First-principles data

Compound  Symmetry  Case  Theory  Remark  Result
single O vacancy in the near-interface region of an amorphous Al2O3/(-201)-oriented β-Ga2O3 structure  -  1.1 Å into the amorphous Al2O3 from interface 1, total charge 0, reaction: the O vacancy + H2 → 2 H on its cations  r²SCAN  one path at one site in one model; only H's modes are counted; not checked against measurements  ZPE(TS) − ZPE(initial state), H isotope -0.050 eV; zero-point vibrational energy (ZPVE) correction to the forward barrier height, deuterium case -0.036 eV; zero-point vibrational energy correction to the reverse activation barrier, ordinary hydrogen (¹H) -0.033 eV; zero-point energy correction to the reverse barrier for deuterium -0.024 eV; reaction ZPE change, products minus reactants, with ¹H -0.017 eV; ZPE(final state) − ZPE(initial state), D isotope -0.012 eV
N4 Si3  -  struck N lattice atom, β-phase Si3N4, primary knock-on atom off the C3 axes, 3-fold coordinated by Si, 182-atom simulation cell at 0 K, launched roughly 3° off [0001], 34° from head-on with a bonded neighbour, aimed to miss the N atom 2.9 Å ahead by 0.1 Å  r²SCAN molecular dynamics  -  maximum displacement of the primary knock-on atom after a recoil of 11.9 eV 1.14 angstrom; maximum displacement of the primary knock-on atom after a recoil of 14.3 eV 1.36 angstrom; maximum displacement of the primary knock-on atom after a recoil of 17.2 eV 1.64 angstrom; maximum displacement of the primary knock-on atom after a recoil of 18.8 eV 1.80 angstrom; maximum displacement of the primary knock-on atom after a recoil of 20.6 eV 1.97 angstrom; maximum displacement of the primary knock-on atom after a recoil of 24.8 eV 2.33 angstrom
bare (100) face of TiN  -  reaction Ta(NMe2)5 → C10H29N5Ta* + H* (by C-H scission, with the H going to the surface's N; Ta(NMe2)5 = pentakis(dimethylamido)tantalum), 1.16 nm² surface unit cell  rev-vdW-DF2//r²SCAN+rVV10  r2SCAN+rVV10 missed its lab check on barriers; crowded by its periodic images  activation energy from the adsorbed state 1.03 eV; energy of the transition state with respect to the separated reactants -0.43 eV
Al  Fm-3m, No. 225  compression ∥ [111], all other σij = 0  RPBE  past the first instability in r2SCAN  compressive load per unit instantaneous area at 14% axial shortening 12.8 GPa; compressive load per unit instantaneous area at 15% axial shortening 12.6 GPa; compressive load per unit instantaneous area at 16% axial shortening 12.2 GPa
gaseous Te(tBu)⁺  -  triplet, cation of: (tert-butyl)tellurium  ωB97X-D3(BJ)  -  center–ligand internuclear distance R(Te–C) 2.156 angstrom
F-substituted bixbyite In2O3(111) (initially bare, 3.4 O nm⁻² replaced, 2 F for each)  -  removal of one surface atom as InF3(g), surface unit cell of 1.78 nm²  rev-vdW-DF2//r²SCAN+rVV10  not checked against measurements; a rebuilt layer, which a real surface needn't reach; an upper bound  lowest removal energy found among the sites, with any ligands supplied by the surface 5.33 eV
*AlF2I → *AlF2 + *I on the Al/Ir-terminated IrAl(110) facet  -  -  rev-vdW-DF2  this method puts whole depositions too far uphill; a pose with a barely broken bond is lower  reaction energy at infinite separation of the adsorbed species -0.39 eV
a-InGaZnO (In:Ga:Zn = 2:3:1)  -  Ga atom (bonded to 4 O; 3.52 Å from the defect) at an O vacancy holding two H (charge +2; as one H on metal and a hydroxyl; the missing O was bonded to 1 In and 2 Ga; nearest metals Ga at 2.0 Å, In at 2.0 Å, Ga at 2.5 Å, Zn at 3.5 Å and Ga at 3.5 Å)  r²SCAN  such values missed their lab check; a learned potential made the glass  ⁷¹Ga quadrupolar coupling constant C_Q 9.6 MHz; electric field gradient asymmetry parameter 0.27